crystal, theory, remark, result
gas-phase reaction AlH(CH3)Br → Al(CH3) + HBr, RPBE//PBE0-D3(BJ), the same calculation in ωB97M-V missed its lab check on main-group barriers; the saddle lies below the separated products, "one-step enthalpy of activation, 298 K 232.1 kJ/mol"
the gas-phase oxidative addition CoCp(CO) + NH3 → CoH(NH2)Cp(CO), r²SCAN-D4//ωB97X-D3(BJ), the same calculation in ωB97M-V missed its lab check on activation energies, "enthalpy of activation at 298 K (triplet pathway, from separated reactants) 96.4 kJ/mol"